At the r2SCAN ΔSCF on r2SCAN+rVV10 geometries level, a surface Ir atom (bonded to 9 Ir, and to Cl and Zr of the adsorbate; 0.1 Å above the adsorbate-free surface's top heavy atom) beside intact adsorbed ZrCl4 on bare Ir(111) (coverage 0.98 per nm²) (remark: its lab check passed, but had no case like this) shows an Ir 4f7/2 core-level binding energy relative to E_F (calibrated against one experimental peak) of 60.52 eV, a XPS chemical shift of Ir 4f7/2 from the substrate component of -0.29 eV, an initial-state component of the Ir 4f7/2 binding energy shift with respect to the substrate line of -0.33 eV and a ΔBE_final(Ir 4f7/2) vs. substrate peak of 0.04 eV.